Calculated properties

Q: What does rSCAN give for HgZnMg₂Se₄ in #8 (+1% uniaxial strain along [100])?
A: The theoretical E_g^dir is 1.442 eV.

Q: What does HSE06 give for SnCd₂Pb₂Se₅ in #2 (at 1 GPa)?
A: The theoretical E_g^dir is 1.387 eV.